[DFT-HSE06] zinc sulfide (ZnS) [P6_3/mmc, No. 194] (remark: doubtful: it includes the strain energy of another functional's geometry): formation energy = -0.71 eV per atom; vs experiment: ZnS (zinc blende, F-43m): formation enthalpy = -203 kJ/mol (298 K)
[MS1] Ba2MgAs2 [Cmc21]: computed band gap = 1.23 eV
[HISS] NbCo2 [P63/mmc], -1.5% uniaxial strain along [0001]: computed band gap = 0.00 eV; vs experiment: unstrained NbCo2 (MgCu2 type, Fd-3m): band gap = 0 eV (a metal, no gap)
[DFT (LDA)] yttrium tin silicide (Y2Sn3Si2) [C2/m, No. 12]: volume = 22.0 Å³ per atom
[DFT-PBEsol] intermetallic Sc2RuCu [Fm-3m, No. 225]: volume = 16.1 Å³ per atom
[DFT-r2SCAN] HfZrMoTiO8 [P222, No. 16]: volume = 10.6 Å³ per atom
[DFT-HSE06] Ba2OSe [P4/nmm, No. 129]: density = 5.209 g/cm³, lattice constant a = 4.922 Å, mean distance from the Ba site to its first shell of neighbours = 2.583 Å
[DFT-HSE06] ruthenium titanium tantalum oxide (RuTiTaO6) [P4_2nm, No. 102], (001) plane strained biaxially by -0.5%: largest spin moment on one atom = 0.854 μB
[DFT-PBEsol] RhCoAl2 [P4/mmm], P4/mmm order with 33% unlike pairs: density of states within about 0.4 eV of the Fermi level = 0.364 states/eV per atom, spin polarisation near the Fermi level = 10.78 %, largest spin moment on one atom = 0.242 μB, energy relative to the Fm-3m order = -16.69 meV/atom
[r2SCAN+D3(BJ)] SiSSe [Pmm2]: volume = 22.8 Å³ per atom
[DFT-r2SCAN] B1 CdO: bulk modulus = 150 GPa; vs experiment: bulk modulus = 140 GPa
[DFT-PBEsol] BiAlBr6 [R-3]: formation energy = -1.00 eV per atom